| Crystal | Space group | Functional | Refractive index | Birefringence |
|---|---|---|---|---|
| Li4BN2(N3) | C2/m, monoclinic | r2SCAN, of the electrons alone, at long wavelengths | 1.728 | 0.428 |
| cesium mercury fluoride Cs2HgF4 | I4/mmm, tetragonal | r2SCAN, of the electrons alone, at long wavelengths | 1.597 | 0.025 |